Calculated properties

Within WC, RbCsS [P4$_2$/mmc, no. 131] is found to have a theoretical band gap of 1.82 eV.
PuCl3 [P63/m] (+3% biaxial strain in the (0001) plane) was studied in SOGGA (remark: doubtful), where its N(E) within ~0.2 eV of E$_F$ equals 2.346 states/eV per atom and its spin polarisation in the vicinity of the Fermi level equals 100 %.
HgMgO$_2$ [R$\bar{3}$m, no. 166] (under uniaxial strain of +2.4% in the [0001] direction) was studied in r2SCAN (remark: doubtful: two programs disagree under PBEsol), where its shortest O–neighbor distance in the first coordination shell equals 2.019 Å.
Within LDA, CaCuO2 [P4/mmm] is found to have a N(E) within ~0.2 eV of E$_F$ of 0.172 states/eV per atom and an average Fermi velocity of 6.759 10⁵ m/s.
Within r2SCAN, HfSi$_2$ (hafnium disilicide) [P6$_2$22, no. 180] is found to have a N(E) within ~0.2 eV of E$_F$ of 0.316 states/eV per atom.
Within OFR2, Mn2N [P63/mmc] (+2.4% biaxial strain in the (0001) plane) is found to have a N(E) within ~0.2 eV of E$_F$ of 0.808 states/eV per atom, an E(ε) − E(0) of 16.44 meV/atom and a mean in-plane stress (negative in compression) of 14.04 GPa.
NbTa$_2$Cs$_3$O$_9$ [Cmmm, no. 65] was studied in SevenNet-l3i5 (machine-learned potential) (remark: without LO-TO splitting), where its top zone-centre optical mode equals 661 1/cm.
Within HSE06, AlGa$_2$As$_3$ [I$\bar{4}$m2, no. 119] is found to have a theoretical band gap of 1.77 eV.
Within SCAN, RuFeCaBa$_3$O$_9$ [P3m1, no. 156] is found to have a net spin moment of 0.40 Bohr magnetons per atom.
Al$_2$InNi$_3$ [P4/mmm, no. 123] was studied in HSE06 (remark: without LO-TO splitting), where its top zone-centre optical mode equals 346 1/cm.
Within HSE12s, TlRbI$_2$O$_6$ [Pm, no. 6] (lattice parameters set to KRbI$_2$O$_6$ values) is found to have a theoretical band gap of 4.10 eV.
Within HSE06, GeSn$_9$ [R3m, no. 160] is found to have a N(E) within ~0.2 eV of E$_F$ of 0.035 states/eV per atom.